Calculated properties

Task: estimate the DFT (r2SCAN) result for CsCuSe in Cmcm, #63.
Answer: ΔE for loss of solid elemental Se 1.27 eV per Se atom and weight loss as selenium in the first decomposition step 9.6 %

Task: estimate the r2SCAN+rVV10 result for K<sub>3</sub>VSe<sub>4</sub> in Pnma, #62.
Answer: ΔE for loss of solid elemental Se 1.22 eV per Se atom and weight loss as selenium in the first decomposition step 12.2 %

Q: What does r2SCAN+rVV10 give for Cu3PSe4 in Pmn21?
A: The ΔE for loss of solid elemental Se is 0.24 eV per Se atom and the weight loss as selenium in the first decomposition step is 34.3 %.

Task: estimate the r2SCAN+rVV10 result for Y<sub>3</sub>BiThSe<sub>5</sub> in Cmmm, #65 (remark: the crystal is unstable).
Answer: ΔE for loss of solid elemental Se -3.59 eV per Se atom

Task: estimate the r2SCAN+rVV10 result for CsInSe<sub>2</sub> in I4/mcm, #140 (remark: the crystal is unstable).
Answer: ΔE for loss of solid elemental Se 1.32 eV per Se atom

Task: estimate the r2SCAN+rVV10 result for AlSiSe in R-3m, #166.
Answer: ΔE for loss of solid elemental Se 1.71 eV per Se atom and weight loss as selenium in the first decomposition step 58.9 %

Q: What does r2SCAN+rVV10 give for KCuHfSe<sub>3</sub> in Cmcm, #63?
A: The ΔE for loss of solid elemental Se is 1.40 eV per Se atom and the weight loss as selenium in the first decomposition step is 5.1 %.

Q: What does r2SCAN+rVV10 give for Cs<sub>3</sub>Lu<sub>7</sub>Se<sub>12</sub> in Pnnm, #58?
A: The ΔE for loss of solid elemental Se is 3.27 eV per Se atom and the weight loss as selenium in the first decomposition step is 3.7 %.

Task: estimate the r2SCAN+rVV10 result for RbScSe2 in R-3m.
Answer: ΔE for loss of solid elemental Se 3.57 eV per Se atom and weight loss as selenium in the first decomposition step 13.7 %

Task: estimate the r2SCAN+rVV10 result for CsY2CuSe4 in Cmcm.
Answer: ΔE for loss of solid elemental Se 0.58 eV per Se atom and weight loss as selenium in the first decomposition step 5.7 %

Task: estimate the r2SCAN+rVV10 result for CsScSe2 in P63/mmc.
Answer: ΔE for loss of solid elemental Se 3.35 eV per Se atom and weight loss as selenium in the first decomposition step 7.8 %

Q: What does r2SCAN+rVV10 give for gamma-InSe in R3m, #160?
A: The ΔE for loss of solid elemental Se is 1.31 eV per Se atom and the weight loss as selenium in the first decomposition step is 40.8 %.

Q: What does DFT (r2SCAN) give for LaCuSe<sub>2</sub> in P2<sub>1</sub>/c, #14?
A: The ΔE for loss of solid elemental Se is 0.62 eV per Se atom and the weight loss as selenium in the first decomposition step is 11.0 %.

Task: estimate the r2SCAN+rVV10 result for CsGaSe<sub>3</sub> in P2<sub>1</sub>/c, #14.
Answer: ΔE for loss of solid elemental Se -0.02 eV per Se atom and weight loss as selenium in the first decomposition step 18.0 %

Task: estimate the r2SCAN+rVV10 result for InSiSe3 in P21/c (remark: the crystal is unstable).
Answer: ΔE for loss of solid elemental Se 0.73 eV per Se atom

Task: estimate the r2SCAN+rVV10 result for orthorhombic Sb<sub>2</sub>Se<sub>3</sub> in Pnma, #62.
Answer: ΔE for loss of solid elemental Se 0.48 eV per Se atom and weight loss as selenium in the first decomposition step 49.3 %

Q: What does r2SCAN+rVV10 give for BaLa<sub>2</sub>Se<sub>4</sub> in I-42d, #122?
A: The ΔE for loss of solid elemental Se is 2.79 eV per Se atom and the weight loss as selenium in the first decomposition step is 10.8 %.

Task: estimate the DFT (r2SCAN) result for Ba<sub>3</sub>CaSe<sub>4</sub> in P-3m1, #164 (remark: the crystal is unstable).
Answer: ΔE for loss of solid elemental Se 3.90 eV per Se atom

Task: estimate the r2SCAN+rVV10 result for CsCuThSe3 in Cmcm.
Answer: ΔE for loss of solid elemental Se 1.48 eV per Se atom and weight loss as selenium in the first decomposition step 5.9 %

Q: What does DFT (r2SCAN) give for CaGe<sub>3</sub>Se<sub>4</sub> in Pm, #6 (remark: the crystal is unstable)?
A: The ΔE for loss of solid elemental Se is 0.28 eV per Se atom.

Q: What does r2SCAN+rVV10 give for Cd<sub>3</sub>ZnSe<sub>4</sub> in I-42m, #121?
A: The ΔE for loss of solid elemental Se is 1.44 eV per Se atom and the weight loss as selenium in the first decomposition step is 33.0 %.

Task: estimate the r2SCAN+rVV10 result for CsCuHfSe<sub>3</sub> in Cmcm, #63.
Answer: ΔE for loss of solid elemental Se 1.39 eV per Se atom and weight loss as selenium in the first decomposition step 3.9 %

Task: estimate the DFT (r2SCAN) result for NaScSe<sub>2</sub> in R-3m, #166.
Answer: ΔE for loss of solid elemental Se 3.60 eV per Se atom and weight loss as selenium in the first decomposition step 17.5 %

Q: What does r2SCAN+rVV10 give for AgPSe3 in C2/m (remark: the crystal is unstable)?
A: The ΔE for loss of solid elemental Se is -0.09 eV per Se atom.

Task: estimate the DFT (r2SCAN) result for CuScSe<sub>2</sub> in P3m1, #156 (remark: the crystal is unstable).
Answer: ΔE for loss of solid elemental Se 0.42 eV per Se atom